DFT results

| Crystal | Space group | Theory | Remark | Result |
|---|---|---|---|---|
| film of Ba<sub>2</sub>SnO<sub>4</sub>(001) [I4/mmm] on Ca<sub>4</sub>P<sub>2</sub>O(101) [I4/mmm], coincidence cell 2 | - | r2SCAN+rVV10 with HSE06 band edges | - | valence offset (film less substrate) -3.00 eV; conduction offset (film less substrate) -0.615 eV |
| Fm-3m Xe(100) on F-43m InSb(100) | - | r2SCAN+rVV10 | - | work of separation 0.133 J/m²; shortest distance across 4.08 Å; interface dipole -0.215 eV |
| ZrTe<sub>3</sub>(001) [P2<sub>1</sub>/m]/LiGa(100) [Fd-3m] stack, coincidence cell 2 | - | r2SCAN+rVV10 | - | work of separation 0.791 J/m²; shortest distance across 2.63 Å; contact potential 1.07 eV |
| MgS/ZnCdS (Zn fraction 0.4375) on GaAs(001) | - | HSE06 + SOC | - | electron barrier from the first layer into the second -1.12 eV; hole barrier from the first layer into the second -0.909 eV; calculated first layer's gap 4.53 eV; calculated second layer's gap 2.51 eV |
| F-43m TiPtGe(100) on F-43m InP(100), fit 2 | - | r2SCAN+rVV10 with HSE06 band edges | - | valence offset (film less substrate) -0.0202 eV; conduction offset (film less substrate) 0.102 eV |
| Zr<sub>3</sub>O(10-11) [R-3c]/Nb(110) [Im-3m] stack | - | r2SCAN+rVV10 | - | work of separation 3.23 J/m²; shortest distance across 2.39 Å; contact potential -1.46 eV |
| VNi<sub>3</sub>(001) [I4/mmm]/BaTiO<sub>3</sub>(100) [P4mm] stack | - | r2SCAN+rVV10 | - | shortest distance across 1.89 Å; interface dipole 0.559 eV |
| CsAuCl<sub>3</sub>(112) [I4/mmm]/GeTe(11-20) [R3m] stack | - | r2SCAN+rVV10 | - | work of separation 0.465 J/m²; shortest distance across 2.29 Å; interface dipole 0.599 eV |
| CaTaB4 | P6/mmm | r²SCAN | - | volume 10.4 Å³/atom |
| Co<sub>2</sub>MnAl(110) [Fm-3m]/NiSi(001) [Pnma] stack | - | r2SCAN+rVV10 | - | work of separation 3.50 J/m²; shortest distance across 2.17 Å; contact potential 0.211 eV |
| IrRu on amorphous Al2O3 | - | r2SCAN with HSE06 band edges | a learned potential made the glass; doubtful | hole barrier 3.83 eV |
| SrBi<sub>2</sub>Ta<sub>2</sub>O<sub>9</sub>(100) [Cmc2<sub>1</sub>]/CaO(100) [Fm-3m] stack | - | r2SCAN+rVV10 | - | work of separation 1.22 J/m²; shortest distance across 2.18 Å; interface dipole 2.13 eV |